Ba5Ge2S19Zr5 in #4 / r2SCAN, of the electrons alone, at long wavelengths / refractive index (RI) 2.795 / n_max − n_min 0.033